BaAgF₄ (I4/mcm)
functional: r2SCAN meta-GGA
isochoric specific heat at 298 K: 0.422 J/(g K)

Na₂CdCl₄ (Pbam)
functional: r2SCAN meta-GGA
isochoric specific heat at 298 K: 0.557 J/(g K)